{"compound": "Rh5VSc2B2", "space_group": "P4/mbm, #127", "system": "neutral Rh-site vacancy (4-fold site), 40-atom cell, from the pure elements", "method": "DFT (LDA)", "remark": "doubtful: it includes the strain energy of another functional's geometry", "formation energy [eV]": 2.9}